DFT results

At the HSE06 level, an Ag substitutional on Ti in tetragonal SrTiO3 (charge -1, spin 1, about C1 symmetry, nucleus: Ti with 6 O at 1.88 to 2.04 Å, 3.94 Å from the atom with the most spin) (remark: hardly checked against measurements for such a metal; some of the distortion may be the host's own) shows a ⁴⁷Ti hyperfine matrix eigenvalue with the smallest absolute value of -4.06 MHz, a ⁴⁷Ti hyperfine matrix eigenvalue with the second-largest absolute value of -4.09 MHz, a ⁴⁷Ti principal hyperfine coupling constant (largest in magnitude) of -7.50 MHz and a core contribution to A_iso(⁴⁷Ti) of 0.48 MHz. At the HSE06 level, a defect pair of a Ca substitutional on Al and a Ti substitutional on Al in AlN (charge +1, spin 1/2, about C1 symmetry, nucleus: Ti with 4 N at 1.85 to 1.93 Å, part of the defect, 4.76 Å from the atom with the most spin) (remark: transition-metal guests' couplings missed their lab check) shows a ⁴⁷Ti hyperfine matrix eigenvalue with the smallest absolute value of 0.03 MHz, a ⁴⁷Ti hyperfine matrix eigenvalue with the second-largest absolute value of 0.05 MHz, a ⁴⁷Ti principal hyperfine coupling constant (largest in magnitude) of -0.07 MHz and a core contribution to A_iso(⁴⁷Ti) of 0.00 MHz. According to HSE06, a defect pair of a F substitutional on O and a Ti substitutional on Mg in MgO (charge 0, spin 3/2, about Cs symmetry, nucleus: Ti with 5 O at 2.22 to 2.23 Å and 1 F at 2.28 Å, part of the defect and with the most spin) (remark: transition-metal guests' couplings missed their lab check; much of the isotropic part may be the PAW potential's error; the orbital term is left out, and may be large) has a ⁴⁷Ti hyperfine matrix eigenvalue with the smallest absolute value of 14.7 MHz, a ⁴⁷Ti hyperfine matrix eigenvalue with the second-largest absolute value of 17.7 MHz, a ⁴⁷Ti principal hyperfine coupling constant (largest in magnitude) of 19.1 MHz and a core contribution to A_iso(⁴⁷Ti) of 38.4 MHz. At the HSE06 level, a defect pair of a Ti substitutional on Hf and an O vacancy in tetragonal HfSiO4 (I4_1/amd) (charge -1, spin 1/2, about Cs symmetry, nucleus: Ti with 7 O at 2.11 to 2.27 Å, part of the defect and with the most spin) (remark: transition-metal guests' couplings missed their lab check; much of the isotropic part may be the PAW potential's error; the orbital term is left out, and may be large) shows a ⁴⁷Ti hyperfine matrix eigenvalue with the smallest absolute value of 27.9 MHz, a ⁴⁷Ti hyperfine matrix eigenvalue with the second-largest absolute value of 28.8 MHz, a ⁴⁷Ti principal hyperfine coupling constant (largest in magnitude) of 84.1 MHz and a core contribution to A_iso(⁴⁷Ti) of 64.5 MHz.